Calculated properties

Cd₄Mg₂Se₃STe₂ in P1
functional: GGA-PBEsol
mean atomic volume: 28.8 Å³ per atom

Ca₂SrNAs in P4/mmm
functional: GLLB-SC
mh* (harmonic average over directions): 0.305 mₑ

Ag₄LaCa in Imm2
functional: PET-OMat-S (machine-learned potential)
mean atomic volume: 24.4 Å³ per atom

MoP₂ in C2/m, under biaxial strain of +3% in the (001) plane
functional: HSE
mean atomic volume: 14.9 Å³ per atom